First-principles data

Crystal	Symmetry	Case	Theory	Remark	Result
Ruddlesden-Popper-type Sr₃Ti₂O₇ with 1 La and 1 Sc substituting for Sr and Ti, respectively, per 2 formula units	-	lowest arrangement found, stress-free, space group P1, the ideal Ruddlesden-Popper cell's axes a ≤ b, single domain at 0 K and fixed strain	LDA	the same calculation in r2SCAN+rVV10 missed its lab check; the cell is polar, so this may be a frozen ferroelectric's response	minimum principal static relative permittivity 23.7; second-largest principal static dielectric constant 51.9; largest principal static dielectric constant 76.0
bare W(110)	-	inhibitor layer of acetic acid (bound by AcOH → C2H3O2* + ½ H2), 1.48 nm² cell	rev-vdW-DF2//r2SCAN+rVV10	r2SCAN+rVV10 missed its lab check on layers' densities and losses	saturation coverage, until sites run out or further molecules gain over 1.6 eV less than the first 6.7 molecules per nm²
H-covered Ge(110) with one adatom bound to each topmost Ge	-	etch step (*Ge)(*GeH)2GeH + H2O(g) + H2O(g) → (*GeH)2GeH(OH) + *GeH + H2O(g) (H2O breaking the Ge-Ge back bond, with a second H2O as the proton's relay), in-plane cell area of 1.36 nm²	transition-state theory on HSE06-D3(BJ)//r2SCAN+rVV10	r2SCAN+rVV10 missed its lab check on barriers	base-10 logarithm of the first-order rate constant in s⁻¹ for reaction of the adsorbed reactant at 25 °C -20.7; base-10 logarithm of the first-order rate constant in s⁻¹ for reaction of the adsorbed reactant at 250 °C -7.9; base-10 logarithm of the first-order rate constant in s⁻¹ for reaction of the adsorbed reactant at 600 °C -1.3
fragmentation of gaseous SiF(NH₂)₃ into SiF(NH₂)₂ and NH₂⁻ upon electron capture	-	-	PBE0-D3(BJ)//ωB97X-D3(BJ)	not checked against measurements	reaction threshold energy from thermochemistry at 0 K 4.15 eV
extra Co atom in hydrogenated amorphous silicon carbide (SiC:H) with 42% H	-	charge +1 e, most stable site in each amorphous cell, cell-averaged	r²SCAN	the glass is a bond-switching model	total magnetic moment 1.3 Bohr magnetons
vacancy of Mo in free-standing monolayer MoS2 (2H) under 2% biaxial compression	-	-	r2SCAN+rVV10	-	q at EF = E_VBM + Eg/2 0.00 e
diamond cubic Si	Fd3̄m, no. 227	substitutional zinc dopant (ZnSi), charge q = 0, 2S = 2, n_def = 1×10²⁰ cm⁻³	HSE06 (partly with r2SCAN force constants) + T-matrix and Boltzmann transport	the same calculation in r2SCAN missed its lab check; leaves out scattering by the defect's spin or reorientation; rough, as its electronic state depends on the k-points	reduction in lattice thermal conductivity at room temperature 59 %; defect-induced thermal resistivity at room temperature 8.4 m K/kW
two-atom system of uncharged Ne and Zr in free space	-	pair energy minus the sum of the isolated-atom energies, lowest state found	scalar-relativistic MP2	not checked against measurements	interaction potential at an internuclear distance of 1.5 Å 8.708 eV; interaction potential at an internuclear distance of 1.6 Å 5.872 eV; interaction potential at an internuclear distance of 1.8 Å 2.586 eV; interaction potential at an internuclear distance of 2 Å 1.290 eV; interaction potential at an internuclear distance of 2.2 Å 0.744 eV; interaction potential at an internuclear distance of 2.4 Å 0.477 eV
4H-SiC	-	silicon-site palladium (PdSi), at a hexagonal (h) Si lattice site, total spin moment 3 μB in the -1 charge state and 2 μB in the -2 charge state	HISS	such barriers missed their lab check, and real ones can be far lower	Eb (Marcus), electron capture, q = -1 0.26 eV
amorphous In-Zn-O with In:Zn = 2:1	-	O atom (bonded to 4 In; 3.94 Å from the defect) at interstitial H (charge +1; as a hydroxyl; nearest metals Zn at 2.4 Å, Zn at 2.5 Å, In at 2.6 Å, In at 2.7 Å and In at 2.9 Å)	r²SCAN	not checked against measurements; a learned potential made the glass; without the cell's charged background, about 0.2 eV higher per unit of positive charge; with the core hole its sign may differ	O 1s XPS binding energy shift (initial-state approximation) referenced to the mean of all O sites in the defect-free film -0.23 eV; O 1s BE shift (initial state only, same atom, defective minus pristine) 0.17 eV
non-crystalline In–Ga–Zn oxide with [In]:[Ga]:[Zn] = 2:2:1	-	28 Ga atoms, undefected host, quenched structure no. 2	r2SCAN with semicore states	such values missed their lab check; a learned potential made the glass	mean absolute ⁷¹Ga quadrupolar coupling constant C_Q over all sites 17.2 MHz; mean abs(C_Q) of ⁷¹Ga (21 sites, Ga–O CN = 4) 18.2 MHz; mean abs(C_Q) of ⁷¹Ga (7 sites, Ga–O CN = 5) 14.3 MHz
OH-terminated amorphous Al₂O₃ (7.2 OH nm⁻²)	-	reaction Ru(tmm)(CO)3 → Ru(tmm)(CO)2* + CO (Ru(tmm)(CO)3 = tricarbonyl(trimethylenemethane)ruthenium) at a full inhibitor layer of acetylacetone (enol) (bound by Hacac + OH* → C5H7O2* + H2O; 3.6 per nm²), supercell area of 1.11 nm²	HSE06-D3(BJ)//r2SCAN+rVV10	not checked against measurements; a surface atom is drawn up, over an unknown barrier; one patch of a glass that a learned potential made; the slab has a lower form	E(adsorbed products) − E(separated reactants) 1.74 eV; reaction energy including product desorption, relative to the separated reactants 1.77 eV
β-Ga₂O₃	C2/m, no. 12	oxygen-site nitrogen (NO), O site surrounded by 3 Ga atoms averaging 1.87 Å away, m_tot(q = +2) = 1 μB, m_tot(q = +1) = 0 μB, q = +2 not in its ground-state configuration	HISS	this method missed its lab check	E(+2/+1) - E_VBM 0.54 eV; E_CBM - E(+2/+1) 4.85 eV
MgO	Fm-3m	B on Mg's site, charge +1, B relaxed off the site, no free-carrier scattering	r2SCAN + T-matrix and Boltzmann transport	this method missed its lab check on dopants that give free carriers; the defect's scattering is probably a little low	defect density required to reduce the lattice thermal conductivity by 10% at room temperature 2.9e+19 cm⁻³; defect density required to reduce the lattice thermal conductivity by 50% at room temperature 4.6e+20 cm⁻³
amorphous In-Ga-O with In:Ga = 3:1	-	O atom (bonded to 2 In and 1 Ga; 2.69 Å from the defect) at an O vacancy holding two H (charge 0; as two H on metals; the missing O was bonded to 2 In and 2 Ga; nearest metals Ga at 2.1 Å, In at 2.1 Å, Ga at 2.2 Å, In at 2.5 Å and Ga at 3.3 Å)	LAK on r2SCAN geometries	such values missed their lab check; a learned potential made the glass	¹⁷O quadrupole coupling constant (C_Q) 3.95 MHz
Mo(110) with a 0.5 ML p(2×1) O overlayer in threefold hollow sites	-	reaction SiMe3(NMe2) → SiMe3* + NMe2* (dissociative adsorption), surface supercell of 1.12 nm²	r2SCAN+rVV10	-	Bader charge on the reacting Si atom in the transition state 2.96 e; Bader charge on the reacting N atom in the transition state -1.23 e
the reaction RuOF* → RuO* + F* on Ru(0001) precovered with 23.6 B per nm²	-	1.02 nm² cell	harmonic transition-state theory on RPBE//rev-vdW-DF2	a pose with a barely broken bond is lower; an adsorbed state may be short-lived; the layer has a lower arrangement that the search missed; the surface itself rearranges; the search may have missed a lower arrangement of the layer; only an estimate, as no saddle converged	200 °C forward rate constant, log10(k/s⁻¹) 12.0; 300 °C forward rate constant, log10(k/s⁻¹) 12.2; 400 °C forward rate constant, log10(k/s⁻¹) 12.2
anatase TiO₂	-	oxygen-site nitrogen (NO), charge 0, spin 1/2, about C2v symmetry, nucleus: O with 3 Ti at 1.92 to 2.00 Å, 2.52 Å from the atom with the most spin, mean of 2 alike	r2SCAN on HSE06 geometries	this charge is never the stable one	nuclear quadrupole coupling constant of ¹⁷O -0.97 MHz; atomic spin population (Voronoi partitioning) 0.016 electrons
hexagonal La₂O₃	-	native oxygen interstitial (Oᵢ), charge +1, spin 1/2, about Ci symmetry, nucleus: La with 7 O at 2.36 to 2.73 Å, 4.73 Å from the atom with the most spin, mean of 2 alike	DD-PBE0 on HSE06 geometries	this charge is never the stable one; the isotropic part lacks core polarization	isotropic HFCC for lanthanum-139 1.23 MHz; ¹³⁹La dipolar hyperfine term A_dip (A∥ = A_iso + 2A_dip) 0.87 MHz
Ca-doped BaTiO₃ perovskite (5 Ca replacing Ba per 8 f.u.)	-	one quasi-random cell, stress-free, space group Pmm2	DD-PBE0 on r2SCAN+rVV10 geometries	not checked against measurements	calculated VBM–CBM gap 3.55 eV
the gas-phase dissociative ionization e⁻ + Hf(NMe2)2(OiPr) → Hf(NMe2)2⁺ + OiPr + 2 e⁻	-	-	PBE0-D3(BJ)//ωB97X-D3(BJ)	not checked against measurements	reaction threshold energy from thermochemistry at 0 K 10.62 eV
gas-phase reaction VO(OiPr)3 → V(OiPr)3 + O	-	-	a collision-limit estimate on PBE0-D3(BJ)	not checked against measurements; the functionals disagree widely	log₁₀ of the upper-bound high-pressure-limit rate coefficient in s⁻¹ at 200 °C -43.6; log₁₀ of the upper-bound high-pressure-limit rate coefficient in s⁻¹ at 300 °C -32.5; log₁₀ of the upper-bound high-pressure-limit rate coefficient in s⁻¹ at 400 °C -24.8
OH-terminated amorphous SiO₂ (4.1 OH nm⁻²)	-	reaction O-[C5H15N2Si]* + MoO2Cl2 → O-MoOCl2(O[C5H15N2Si])* at a full inhibitor layer of tris(dimethylamino)(methyl)silane (bound by SiMe(NMe2)3 + H* → SiC5H15N2* + C2H7N; 1.4 per nm²), less one molecule per cell,, surface cell area 1.45 nm², p = 10 Pa	transition-state theory on HSE06-D3(BJ)//r2SCAN+rVV10	not checked against measurements; one patch of a glass that a learned potential made; the product can fall back, so it assumes a further step that takes 1 s; the slab has a lower form; with estimated vibrations	log10 of the site-normalised net rate (s⁻¹) at 250 °C, parallel reactions not considered -15.5; log10 of the site-normalised net rate (s⁻¹) at 400 °C, parallel reactions not considered -13.1; log10 of the site-normalised net rate (s⁻¹) at 550 °C, parallel reactions not considered -13.3
two-atom system of uncharged O and Au in free space	-	pair energy minus the sum of the isolated-atom energies, lowest state found	scalar-relativistic Hartree-Fock	not checked against measurements	interaction potential at an internuclear distance of 0.2 Å 9864.5 eV; interaction potential at an internuclear distance of 0.25 Å 6106.9 eV; interaction potential at an internuclear distance of 0.3 Å 3952.6 eV; interaction potential at an internuclear distance of 0.35 Å 2645.3 eV; interaction potential at an internuclear distance of 0.4 Å 1840.2 eV; interaction potential at an internuclear distance of 0.45 Å 1320.3 eV
non-crystalline In–Ga–Zn oxide with [In]:[Ga]:[Zn] = 3:1:2	-	O atom (bonded to 2 In, 1 Ga and 1 Zn; to 1 In, 1 Ga and 2 Zn without the defect; 3.08 Å from the defect) at an O vacancy (charge +2; the missing O was bonded to 2 In and 1 Ga; nearest metals In at 2.2 Å, In at 2.5 Å, Ga at 3.0 Å, Ga at 3.1 Å and In at 3.3 Å)	r²SCAN	not checked against measurements; a learned potential made the glass; includes a lasting rearrangement of the glass; without the cell's charged background, about 0.2 eV higher per unit of positive charge; with the core hole its sign may differ	O 1s XPS binding energy shift (initial-state approximation) referenced to the mean of all O sites in the defect-free film -0.13 eV; O 1s BE shift (initial state only, same atom, defective minus pristine) -0.44 eV
bulk AlF₃ crystal	R-3c	etch reaction AlF3(s) + CH3SH(g) → AlF2(SCH3)(g) + HF(g)	RPBE//r2SCAN+rVV10	only r2SCAN+rVV10 has a lab check's verdict	ΔE_rxn per atom removed (overall reaction) 2.49 eV
β-Si₃N₄(0001) covered with NH₂ (6.0 nm⁻²) and NH (6.0 nm⁻²)	-	band of the antisymmetric C-H stretch of CH3 bonded to C (2 modes per cell) at the reacting site after the step N-H* + Si(nPr)Cl3 → N-Si(nPr)Cl2* + HCl, simulation cell of 1.5 nm²	r2SCAN+rVV10	such values missed their lab check in r2SCAN+rVV10; the product may have lower forms	lower end of the band's harmonic frequency range 3081 cm^-1; harmonic wavenumber of the highest mode in the band 3091 cm^-1; harmonic vibrational frequency for an electric field normal to the surface 3089 cm^-1; harmonic vibrational wavenumber for polarisation in the surface plane 3084 cm^-1
reaction of adsorbed Ti(CH₃)Cl₃ with adsorbed AlH₃ to give adsorbed Ti(CH₃)Cl₂ and adsorbed AlH₃Cl on Al-terminated γ-TiAl(110)	-	-	RPBE//rev-vdW-DF2	this method puts whole depositions too far uphill; a bond is so stretched that an adsorbate may be little more than its pieces; may include the slab's own magnetism	ΔE of reaction with adsorbates at infinite separation -0.33 eV
ordered Hf₀.₅Zr₀.₅O₂	Pc, no. 7	hafnium-site silicon (SiHf), polar orthorhombic phase, Hf and Zr in alternate (001) planes, charge +1, spin 1/2, about C1 symmetry, nucleus: Si with 4 O at 1.62 to 1.70 Å and 1 Zr at 2.94 Å, part of the defect, 3.3 Å from the atom with the most spin	PBEsol on HSE06 geometries	-	atomic spin population (Voronoi partitioning) 0.000 electrons
S solute at the Σ13 (320)/[001] symmetrical tilt grain boundary of fcc Cu	-	most stable solute configuration, Γ = 1/0.69 atoms/nm²	r²SCAN	-	shortest S-Cu distance from the solute 2.23 Å; Bader charge of the sulfur solute -0.80 e; volume of the Voronoi polyhedron around the S solute 11.1 Å^3
a-InGaZnO₄ model prepared by cooling at 3 K/ps	-	O atom (of a hydroxyl; neighbours In at 2.19 Å (which has 6 O), In at 2.21 Å (6 O), In at 2.26 Å (6 O); H at 1.021 Å; 1.02 Å from the defect) at interstitial H (charge +1; as a hydroxyl; nearest metals Ga at 2.5 Å, Ga at 2.6 Å, In at 2.6 Å, In at 2.7 Å and In at 2.7 Å), convolved with a 1 eV broadening function, energies calibrated on the observed peak of ZnO	LAK with a full core hole on r2SCAN geometries	not checked against measurements; a learned potential made the glass	absolute height of the 1st of 2 peaks in the oxygen K-edge absorption spectrum 0.65 Mb; O K-edge absorption cross section at the 2nd of 2 peaks 1.36 Mb
amorphous In-Ga-Zn oxide (In:Ga:Zn = 2:1:2)	-	Zn atom (bonded to 5 O; 2.58 Å from the defect) at an O vacancy holding two H (charge +2; as one H on metal and a hydroxyl; the missing O was bonded to 3 In and 1 Ga; nearest metals Ga at 1.8 Å, In at 2.3 Å, In at 2.5 Å, In at 2.5 Å and Ga at 3.6 Å)	LAK on r2SCAN geometries	such values missed their lab check; a learned potential made the glass; the sign means little, as η is near 1	⁶⁷Zn NMR quadrupolar coupling parameter C_Q 16.2 MHz